ωB97M-V//ωB97X-D3(BJ) run on gaseous Y(SH), name: (sulfanyl)yttrium finished: Y 4d weight in the excess-electron MO of the relaxed anion = 76 %, proportion of the additional electron's orbital in the relaxed negative ion not described by the free atoms' occupied shells = 21 %, rms radius of the added electron's orbital at the anion equilibrium geometry = 1.9 angstrom
PBEsol (partly with r2SCAN force constants) + T-matrix and Boltzmann transport run on m-HfO2, O vacancy, fourfold O site, charge +2, no free-carrier scattering, 1e20 defects/cm³, averaged over directions (remark: the same calculation in r2SCAN missed its lab check on dopants that give free carriers; the defect's scattering is probably a little low; the host's anharmonic force constants fit less well than usual; a lower structure may have been missed; this charge state may not be the stable one) finished: loss of lattice thermal conductivity (LTC) at room temperature = 21 %, 1/κ_defective − 1/κ_pristine at room temperature = 21 m K/kW
B3LYP-D4/C-PCM run on first intermediate in the aqueous oxidation of the Ga-P bond of Ga(OH)2(H2O)-PH2 (a cluster model of GaP) by HO2⁻, 3 further explicit waters, etchant at 1 mol/L, multistep oxidation; at this point: with the bond whole and no new group other than water on the metal after the oxidant has split finished: Ga(central)–P(leaving) bond length = 2.440 angstrom
ωB97M-V//ωB97X-D3(BJ) run on gaseous MgH(iPr), name: hydrido(isopropyl)magnesium (remark: not checked against measurements) finished: vertical ionization energy = 8.22 eV, IE_ad = 7.55 eV, adiabatic electron affinity (EA_a) = 0.07 eV, vertical detachment energy of the anion = 0.51 eV
ωB97X-D3(BJ) run on gaseous AlHPh⁺, singlet, cation of: hydrido(phenyl)aluminium finished: ZPE correction = 2.669 eV
r2SCAN ΔSCF on r2SCAN+rVV10 geometries run on bare W(110), Cl atom (in Cl4Ta; bonded to Ta) of reacted TaCl5 (split into Cl4Ta (on W) and Cl (on W)), coverage 0.88 per nm² (remark: its lab check passed, but had no case like this; other products may be lower) finished: binding energy Eb of the chlorine 2p3/2 level with respect to the Fermi energy after calibration to one experimental line = 198.44 eV
HSE06 on r2SCAN geometries run on amorphous mixed oxide of indium, gallium and zinc in the atomic proportions 2:3:1, O atom (bonded to 1 In, 1 Ga and 2 Zn at 1.88 to 2.13 Å), defect-free, quenched sample 1 (remark: such values missed their lab check; a learned potential made the glass) finished: ¹⁷O quadrupolar coupling constant C_Q = 2.91 MHz
HSE run on wurtzite GaN (space group P63mc), B on Ga's site next to interstitial N, charge +2, spin 1/2, about Cs symmetry, nucleus: B with 3 N at 1.45 to 1.47 Å, part of the defect, 1.45 Å from the atom with the most spin (remark: in a test radical the isotropic part was over 25% off the all-electron value) finished: A(¹¹B) principal value (smallest in magnitude) = -15.8 MHz, ¹¹B principal hyperfine component A2 (intermediate in magnitude) = -22.1 MHz, ¹¹B principal hyperfine component Azz (largest in magnitude) = -24.2 MHz, part of the ¹¹B hyperfine constant a_iso due to core-electron spin polarization = 1.96 MHz
DD-RSH-CAM run on B-Ta2O5 (space group C2/c), interstitial Pd finished: d_min(Pd–O), q = +4 = 1.90 angstrom, d_min(Pd–O), q = +3 = 1.94 angstrom, d_min(Pd–O), q = +2 = 2.09 angstrom, d_min(Pd–O), q = +1 = 2.05 angstrom, d_min(Pd–O), q = 0 = 1.98 angstrom
PBE0-D3(BJ)/SMD//B3LYP-D4 run on aqueous hydrolysis of the germanium model compound Ge(GeH3)2(OH)-GeH3 at the Ge-Ge bond, 3 further explicit waters, in pure water, direct path with no adduct (remark: this method missed its lab check; in ωB97M-V/SMD it lies below a neighboring minimum, so is no barrier from that side) finished: G(TS2) − G(separated reactants) for H transfer at 25 °C = 117.9 kJ mol⁻¹
RPBE//rev-vdW-DF2 run on the reaction Si(CH3)(CHCH2)* → SiCH3* + CH2CH* on Cu(111) (remark: not checked against measurements) finished: ΔEr (each adsorbed species calculated separately) = 0.65 eV
DFT-LDA run on polar orthorhombic (Pca21) ZrO2 with La on 12.5% of the cation sites and compensating vacancies on 3.12% of the O sites, with the dopants filling adjacent cation planes in turn, normal to the polar phase's b axis, stress-free, Zr28La4O62 cell, single domain, axis 1 the long one and 3 along the polarization as counted from fluorite (remark: not checked against measurements; linear only in small strains; functionals disagree widely) finished: 33 component of the piezoelectric stress tensor e = -0.49 C m⁻²
ωB97X-D3(BJ) run on gaseous Cu(OAc)⁻, doublet, rearranged, anion of: (acetato)copper finished: shortest Cu–O distance = 1.943 angstrom
transition-state theory on rev-vdW-DF2//r2SCAN+rVV10 run on a-Si3N4 surface bearing 4.3 NH2 groups and 4.3 NH groups per nm², reaction N-H* + HfCl4 → N-HfCl3* + HCl at a full inhibitor layer of butanoic acid (bound by nPrCOOH + NH2* → C4H7O2* + NH3; 4.3 per nm²), 1.16 nm² cell, gas at 10 Pa (remark: not checked against measurements; from a constrained structure, not a true saddle; its edge-sharing tetrahedra may be unusually reactive; one patch of a glass that a learned potential made; the slab has a lower form; the true top may be higher; with estimated vibrations) finished: kB T² d ln k/dT for the reaction from the adsorbed state at 250 °C = 1.37 eV, log10 of the surface reaction rate constant relative to the adsorbed state, k in s⁻¹, T = 250 °C = -0.1, log10 of the probability of reaction per gas-surface collision at 250 °C = -10.4
r2SCAN+rVV10//rev-vdW-DF2 run on Pt(111) with adsorbed CH3CH2I (remark: the same calculation in rev-vdW-DF2 missed its lab check) finished: ΔE_ads (negative for stable adsorption) = -1.47 eV, E_form (ref. CH4(g), HI(g), H2(g)) = -0.09 eV
HSE run on Al/V co-doped tetragonal HfO2 (P42/nmc) with 6.25% Al and 6.25% V on the cation sites, stress-free, one quasi-random Hf28Al2V2O64 cell (remark: not checked against measurements; the tetragonal cell is distorted, and is tetragonal only on average) finished: shortest pseudocubic lattice parameter = 5.040 angstrom, length of the middle pseudocubic axis = 5.062 angstrom, long-axis lattice parameter of the pseudocubic cell = 5.205 angstrom
r2SCAN+rVV10 run on bare Mo(110), reaction Ru(dmpd)2 → C14H21Ru* + H* (by C-H scission; Ru(dmpd)2 = bis(2,4-dimethylpentadienyl)ruthenium), 1.12 nm² cell finished: QTAIM charge of the reacting Mo atom at the transition state = 0.30 e, QTAIM charge of the reacting C atom at the transition state = -0.60 e, QTAIM charge of the reacting H atom at the transition state = -0.16 e
a mean-field microkinetic model on optB88-vdW//rev-vdW-DF2 (worse than guessing on published processes) run on thermal ALD of CoSi2 on its own Si-terminated (111) facet with Co(iPr2DAD)2 in the first half-cycle and SiH4 in the second, doses: 10 Pa for 2 s then 100 Pa for 10 s, with 5 s purges, iPr-dad: 1,4-diisopropyl-1,4-diazabutadiene (remark: this model missed its lab check; growth from the precursor alone may be false; the model has no sink for the precursor's carbon, so any that stays limits growth; no growth of CoSi2, with solid Si3N4 favoured; that may be false, as this functional puts deposition too far uphill) finished: net Co growth per cycle at 200 °C = 0.00 atoms/nm², net Si growth per cycle at 200 °C = 0.00 atoms/nm², net Co growth per cycle at 300 °C = 0.00 atoms/nm², net Si growth per cycle at 300 °C = 0.00 atoms/nm²
ωB97M-V/SMD//B3LYP-D4 run on the aqueous cleavage of the Si-F bond of Si(OH)3-F by water (helped by F⁻), 3 further explicit waters, etchant at 1 mol/L, associative path (remark: this method missed its lab check) finished: overall free-energy barrier ΔG‡ (25 °C, largest climb from the reactants or any earlier minimum) = 54.8 kJ mol⁻¹, log10 of the per-bond transition state theory rate in s⁻¹ at 25 °C in 1 M etchant = 3.2, Eyring log(k2/M⁻¹ s⁻¹) per bond at 25 °C and infinite dilution = 3.2
PBEsol on r2SCAN+rVV10 geometries run on ferroelectric Pca2_1 Hf0.5Zr0.5O2(001) film sandwiched between V-terminated VN(111) electrodes under short-circuit conditions, 8 cation planes thick, ordered alloy, rock-salt VN strained to fit the film, abrupt single-domain model, polarization counted from cubic fluorite (remark: the same calculation in HSE06 missed its lab check) finished: electron injection barrier at the electrode from which the polarization points away = 1.05 eV, Φn (P pointing toward the interface) = 1.35 eV, Φp (P pointing away from the interface) = 3.00 eV, hole barrier height for polarization directed toward the interface = 2.70 eV
HISS run on wurtzite ZnO (space group P63mc), V_O, net spin 0 μB at charge +2 and 1 μB at charge +1 (remark: one charge is never the lowest (negative U); such values missed their lab check) finished: vertical optical ionization energy, electron to the conduction band, initial charge state +1 = 2.23 eV, classical (Franck-Condon) emission energy for radiative hole capture at charge +1 = 1.23 eV
r2SCAN+rVV10 run on monoclinic (P21/c) ZrO2 with Al on 6.25% and Ga on 6.25% of cation sites and compensating vacancies on 3.12% of O sites, stress-free, one quasi-random Zr28Al2Ga2O62 cell finished: mean static dielectric constant at fixed strain = 18.8, lowest principal static dielectric constant at constant strain = 16.4, second-largest principal static permittivity at constant strain = 19.2, largest principal static εr at constant strain = 20.8
HSE06 on r2SCAN+rVV10 geometries run on monoclinic (P21/c) Hf0.5Zr0.5O2 with Gd on 12.5% and Ti on 6.25% of cation sites and compensating vacancies on 3.12% of O sites, stress-free, one quasi-random Hf13Zr13Gd4Ti2O62 cell (remark: not checked against measurements; 4f levels left out) finished: calculated electronic band gap (counting any defect levels) = 4.58 eV
rev-vdW-DF2//r2SCAN+rVV10 run on α-cristobalite SiO2(101) surface with 4.9 single silanols/nm², etch step (*CH2)SiF2(CH3) + HCl(g) → *CH3 + SiClF2(CH3)(g) (HCl breaking the last Si-C back bond), 1.63 nm² cell (remark: r2SCAN+rVV10 missed its lab check on barriers) finished: Ea (from the adsorbed state) = 1.74 eV, ΔETS vs. isolated reactants = 1.30 eV, backward barrier from the surface-bound products = 2.28 eV
r²SCAN run on monoclinic (P21/c) HfO2 with La on 12.5% of the cation sites and compensating vacancies on 3.12% of the O sites, with the dopants clustered on neighbouring sites, stress-free, Hf28La4O62 cell finished: mean static dielectric constant at fixed strain = 22.0, lowest principal static dielectric constant at constant strain = 18.0, second-largest principal static permittivity at constant strain = 21.5, largest principal static εr at constant strain = 26.6
ωB97X-D3(BJ) run on gaseous BMeBr⁻, singlet, anion of: bromo(methyl)boron finished: q_Hirshfeld(B) = -0.35 e, total Hirshfeld charge of the methyl group = -0.26 e, q_Hirshfeld(Br) = -0.39 e
ωB97M-V without VV10//ωB97X-D3(BJ) run on gaseous SbH2(NHMe), name: dihydrido(methylamido)antimony (remark: not checked against measurements) finished: average static electronic dipole polarizability = 9.82 Å³
harmonic transition-state theory on r2SCAN+rVV10//rev-vdW-DF2 run on decomposition of chemisorbed or physisorbed CH3I to surface-bound CH3 and I on Al/Ir-terminated IrAl(110) (remark: the same calculation in rev-vdW-DF2 missed its lab check on barriers) finished: log10 of the forward rate constant in s⁻¹ at 200 °C = 3.3, log10 of the forward rate constant in s⁻¹ at 300 °C = 5.0, log10 of the forward rate constant in s⁻¹ at 400 °C = 6.2, log10(k_rev/s⁻¹) at 300 °C, per site at unit coverages = -6.0, log₁₀ of the surface reaction probability per collision from the gas phase at 300 °C = -1.3
DFT-LDA run on Li and V co-doped wurtzite AlN (4.17% and 4.17% of cation sites, respectively), stress-free, one quasi-random Al44Li2V2N48 cell, uniform polarization reversal through the layered hexagonal structure (remark: the same calculation in r2SCAN+rVV10 missed its lab check; real films switch at far lower fields) finished: Ec (intrinsic, max. path slope, forward) = 21.0 MV/cm, intrinsic coercive field from the maximum slope of the switching path, backward = 19.3 MV/cm
vdW-DF2 run on AsH3 adsorbed on bare Ru(0001), coverage 0.99 per nm², intact (remark: the same calculation in r2SCAN+rVV10 missed its lab check; at best metastable, as a reacted form is lower in r2SCAN+rVV10) finished: binding energy to the surface (negative if bound) = -0.78 eV
LAK on r2SCAN geometries run on amorphous mixed oxide of indium, gallium and zinc in the atomic proportions 4:1:1, O atom (bonded to 4 In; 2.63 Å from the defect) at an O vacancy (charge +2; the missing O was bonded to 3 In and 1 Zn; nearest metals Zn at 2.1 Å, In at 2.4 Å, In at 2.7 Å, In at 2.8 Å and Ga at 3.2 Å) (remark: such values missed their lab check; a learned potential made the glass; includes a lasting rearrangement of the glass) finished: ¹⁷O quadrupolar coupling constant C_Q = -2.64 MHz
GGA-PBEsol run on diamond-cubic Ge (space group Fd-3m), interstitial H, in the lowest form on its migration path (remark: the same calculation in r2SCAN missed its lab check) finished: lowest eigenvalue of the elastic dipole tensor in charge state +1, with the Fermi level at the VBM (positive for lattice expansion) = 4.3 eV, elastic dipole P_mid (intermediate eigenvalue, positive for outward expansion of the crystal), charge +1, EF = VBM = 4.3 eV, largest elastic dipole eigenvalue at charge +1, Fermi energy at the valence-band maximum (positive if the lattice expands) = 7.9 eV